Computed values

With r²SCAN+rVV10, we obtain for the band of the Mo-O stretch of O bonded to Mo (one mode per cell) at the reacting site before the step O-H* + O-MoOCl3* → (O)2MoOCl2* + HCl (earlier: MoOCl4 binds at O-H and loses Cl as HCl) on a-SiO$_2$ with 4.1 surface OH sites per nm² (1.5 nm² supercell) (remark: one small patch, and a learned potential made the glass) a mean internuclear distance r of the bonds taking part in the stretch of 1.655 Å, a bond-parallel Cartesian force constant k$_∥$ between the two bonded atoms of 54.0 eV/Å² and a portion of the band attributable to the stated motion of 71 %.